NaBS2O8 (P2/c), holes
functional: r2SCAN + spin-orbit coupling
remark: The holes are so heavy that they may hop rather than move in bands, which the calculation assumes
S (900 K, doping 1e+18 cm⁻³): 807 μV/K
S (900 K, doping 1e+19 cm⁻³): 608 μV/K
S (900 K, doping 1e+20 cm⁻³): 410 μV/K
S (900 K, doping 1e+21 cm⁻³): 216 μV/K

Sr2PtSnO6 (P2_1/c)
functional: r²SCAN
avg. on-site spring constant k of Sr: 125 N/m
avg. on-site spring constant k of Pt: 591 N/m
avg. on-site spring constant k of Sn: 399 N/m
avg. on-site spring constant k of O: 187 N/m

Ba2HfO4 (I4/mmm), free carriers (electrons)
functional: r2SCAN + spin-orbit coupling
S (900 K, doping 1e+18 cm⁻³): -618 μV/K
S (900 K, doping 1e+19 cm⁻³): -422 μV/K
S (900 K, doping 1e+20 cm⁻³): -244 μV/K
S (900 K, doping 1e+21 cm⁻³): -124 μV/K

AlSiSe (R-3m)
functional: HSE06 + spin-orbit coupling
intrinsic a-axis thermopower at 900 K: -416 μV/K
thermopower S (undoped, c direction, 900 K): 445 μV/K

MnGa2TeSe3 (P1)
functional: r2SCAN+rVV10
Mn-projected mean phonon frequency: 161 cm^-1
Ga-projected mean phonon frequency: 172 cm^-1
Te-projected mean phonon frequency: 111 cm^-1
Se-projected mean phonon frequency: 147 cm^-1

In2WO6 (P4_2/mnm), positive charge carriers (holes)
functional: HSE06 + spin-orbit coupling
S (300 K, doping 1e+18 cm⁻³): 579 μV/K
S (300 K, doping 1e+19 cm⁻³): 382 μV/K
S (300 K, doping 1e+20 cm⁻³): 194 μV/K
S (300 K, doping 1e+21 cm⁻³): 61 μV/K

Sm2O2(CN2) (P-3m1), free carriers (electrons)
functional: HSE
S (600 K, doping 1e+18 cm⁻³): -596 μV/K
S (600 K, doping 1e+19 cm⁻³): -400 μV/K
S (600 K, doping 1e+20 cm⁻³): -224 μV/K
S (600 K, doping 1e+21 cm⁻³): -109 μV/K

InTi3Se6 (R-3)
functional: r²SCAN
energy below which phonons contribute half of the electrical resistivity at 77 K: 10 meV